DFT results

We ran r2SCAN+U on Cu2ZnMnIn2O6 (Pm) and found that its ρ_calc is 6.29 g cm⁻³ and its signed distance to the hull of all other phases (positive above) is 80 meV atom⁻¹.
When Zr₃Ti₂Mn₃ intermetallic (R3m) is calculated with DFT-r2SCAN, the ρ_calc is 6.09 g cm⁻³, the signed distance to the hull of all other phases (positive above) is 46 meV atom⁻¹, the cohesive energy Ec is 4.57 eV per atom and the total DOS at the Fermi energy is 0.93 per eV per atom.
When Ti₄CrMnInAl (R3m) is calculated with DFT-r2SCAN, the ρ_calc is 5.48 g cm⁻³, the signed distance to the hull of all other phases (positive above) is 10 meV atom⁻¹, the cohesive energy Ec is 4.19 eV per atom and the total DOS at the Fermi energy is 0.50 per eV per atom.
We ran DFT-r2SCAN on GaGe3N5 (Pm) and found that its ρ_calc is 5.46 g cm⁻³, its signed distance to the hull of all other phases (positive above) is 41 meV atom⁻¹ and its cohesive energy Ec is 4.50 eV per atom.